formula & case & theory & remark & result \\
\hline
surface reaction HCOOH_ads → COOH_ads + H_ads on single-crystal Mo(110) & - & r2SCAN+rVV10//rev-vdW-DF2 & not checked against measurements & reaction energy E$_{rxn}$, non-interacting separate adsorbates -0.53 eV \\
the reaction cyclo[C(CH2CH3)CH2CH2CH2CH2CH2]* → cyclo[C(CH2CH3)CH2CH2CH2CH2CH]* + H* on Ru(10-11) & - & rev-vdW-DF2 & not checked against measurements & reaction energy E$_{rxn}$, non-interacting separate adsorbates -0.70 eV \\
otherwise H-saturated Si(001)(2×1) & reaction AsH2* + H* → AsH* + H2(g) (elimination from an adsorbed fragment; the group's H leaves with the other site's H) at neighbouring atoms of two dimers in one row (Si-AsH2 and Si-H), 2.36 nm² surface cell & RPBE//r2SCAN+rVV10 & not checked against measurements & energy of reaction to the separated products, best of the sites examined 0.98 eV \\
the reaction Ni(Me-amd)2* → Ni(Me-amd)* + Me-amd* on Si-terminated NiSi2(111) & Me-amd: N,N'-dimethylacetamidinate & optB88-vdW//rev-vdW-DF2 & this method puts whole depositions too far uphill & reaction energy E$_{rxn}$, non-interacting separate adsorbates -0.98 eV \\
the reaction Rh(CH2CHCH2)2(CH2CHCH)* → Rh(CH2CHCH2)2* + CH2CHCH* on Rh(111) & - & RPBE//rev-vdW-DF2 & this method puts whole depositions too far uphill & reaction energy E$_{rxn}$, non-interacting separate adsorbates -0.31 eV \\
bare W(110) slab & reaction Hf(NMe2)4 → Hf(NMe2)3* + NMe2* (Hf(NMe2)4 = tetrakis(dimethylamido)hafnium) at a full inhibitor layer of isopropanol (bound by iPrOH → C3H7O* + ½ H2; 4.0 per nm²), less one molecule per cell,, 1.48 nm² supercell & optB88-vdW//r2SCAN+rVV10 & not checked against measurements; a product has no bond to the surface, and might desorb; includes a rearrangement of the surface; the inhibitors move aside, over an unknown barrier & ΔE$_{rxn}$ (separated reactants → adsorbed products) -1.28 eV \\
bare Cu(111) & reaction [C2H5S]* + Hf(NMe2)4 → NMe2* + [C2H5S]Hf(NMe2)3 (Hf(NMe2)4 = tetrakis(dimethylamido)hafnium) at a full inhibitor layer of ethanethiol (bound by EtSH → C2H5S* + ½ H2; 6.1 per nm²), 1.48 nm² cell & r2SCAN+rVV10 & not checked against measurements; a surface atom is drawn up, over an unknown barrier & ΔE$_{rxn}$ (separated reactants → adsorbed products) 1.71 eV; ΔE$_r$ for non-interacting reactants going to non-interacting products 1.59 eV \\
amorphous SiO2 with 4.1 OH per nm² & reaction O-H* + Hf(NEtMe)4 → O-Hf(NEtMe)3* + HNEtMe (Hf(NEtMe)4 = tetrakis(ethylmethylamido)hafnium) at a full inhibitor layer of (dimethylamino)trimethylsilane (bound by SiMe3(NMe2) + H* → SiC3H9* + C2H7N; 2.8 per nm²), less one molecule per cell,, 1.45 nm² cell & r2SCAN+rVV10 & not checked against measurements; one patch of a glass that a learned potential made; the slab has a lower form & ΔE$_{rxn}$ (separated reactants → adsorbed products) -1.74 eV; ΔE$_r$ for non-interacting reactants going to non-interacting products -0.96 eV \\
amorphous Al$_2$O$_3$ with 7.2×10¹⁴ OH/cm² & reaction C4H7O2* + H* → C3H8 + CO2* at a full inhibitor layer of butanoic acid (bound by nPrCOOH + OH* → C4H7O2* + H2O; 4.5 per nm²), 1.11 nm² supercell & rev-vdW-DF2//r2SCAN+rVV10 & r2SCAN+rVV10 missed its lab check on layers' densities and losses; a product that is written as adsorbed lies loose; one patch of a glass that a learned potential made; other bonds change too; the slab has a lower form & ΔE$_{rxn}$ to the adsorbed products 0.53 eV; reaction energy to the separated products 0.70 eV; energy of desorption of the volatile product 0.17 eV \\
reaction Sc(Me-amd)Cp2* → Sc(cyclo[CCHCHCHCH])(Me-amd)(Cp)* + H* on Al/Sc-terminated Al3Sc(111) & Me-amd: N,N'-dimethylacetamidinate & rev-vdW-DF2 & this method puts whole depositions too far uphill & reaction energy E$_{rxn}$, non-interacting separate adsorbates -1.11 eV \\